DFT results

Ba4In2O (I41/amd); r²SCAN+rVV10; magnetization M 0.00 μ_B/atom
orthorhombic NiPt2Si (Pnma); r2SCAN; magnetization M 0.00 μ_B/atom